Simulation summary

| crystal | symmetry | method | result |
|---|---|---|---|
| Mn3CrSe6 | #146 | r²SCAN | mean Bader atomic volume of manganese 11.4 Å^3; mean Bader atomic volume of chromium 11.0 Å^3; mean Bader atomic volume of selenium 27.3 Å^3 |
| Fe3Co2 | I4/mmm | r²SCAN | mean Bader atomic volume of iron 11.2 Å^3; mean Bader atomic volume of cobalt 11.9 Å^3 |
| LiAm2RuO6 | #14 | r²SCAN | mean Bader atomic volume of lithium 2.9 Å^3; mean Bader atomic volume of americium 16.3 Å^3; mean Bader atomic volume of ruthenium 9.8 Å^3; mean Bader atomic volume of oxygen 12.0 Å^3 |
| MnPd3Cu4 | #139 | r²SCAN | mean Bader atomic volume of manganese 11.2 Å^3; mean Bader atomic volume of palladium 15.9 Å^3; mean Bader atomic volume of copper 11.7 Å^3 |
| Sr6InGe2 | #71 | r²SCAN | mean Bader atomic volume of strontium 26.2 Å^3; mean Bader atomic volume of indium 69.0 Å^3; mean Bader atomic volume of germanium 45.6 Å^3 |
| Mn2Ti3V(PO4)6 | P1 | r2SCAN+U | mean Bader atomic volume of manganese 11.6 Å^3; mean Bader atomic volume of titanium 7.2 Å^3; mean Bader atomic volume of vanadium 7.9 Å^3; mean Bader atomic volume of phosphorus 2.8 Å^3; mean Bader atomic volume of oxygen 15.5 Å^3 |
| C11H19N4O4P | #2 | r2SCAN+rVV10 | mean Bader atomic volume of carbon 9.2 Å^3; mean Bader atomic volume of hydrogen 5.3 Å^3; mean Bader atomic volume of phosphorus 2.8 Å^3; mean Bader atomic volume of oxygen 17.7 Å^3; mean Bader atomic volume of nitrogen 12.9 Å^3 |
| lanthanum fluoride | #194 | r²SCAN | mean Bader atomic volume of lanthanum 16.9 Å^3; mean Bader atomic volume of fluorine 12.7 Å^3 |
| Bi2CoRuO8 | #65 | r2SCAN+U | mean Bader atomic volume of bismuth 13.5 Å^3; mean Bader atomic volume of cobalt 9.4 Å^3; mean Bader atomic volume of ruthenium 10.6 Å^3; mean Bader atomic volume of oxygen 12.6 Å^3 |
| K3RhF6 | #12 | r²SCAN | mean Bader atomic volume of potassium 19.7 Å^3; mean Bader atomic volume of rhodium 11.9 Å^3; mean Bader atomic volume of fluorine 15.9 Å^3 |
| Y4Ta2Ga3C3 | #15 | r²SCAN | mean Bader atomic volume of yttrium 15.2 Å^3; mean Bader atomic volume of tantalum 15.1 Å^3; mean Bader atomic volume of gallium 25.7 Å^3; mean Bader atomic volume of carbon 16.1 Å^3 |
| BaAuF6 | #2 | r²SCAN | mean Bader atomic volume of barium 23.1 Å^3; mean Bader atomic volume of gold 13.1 Å^3; mean Bader atomic volume of fluorine 13.5 Å^3 |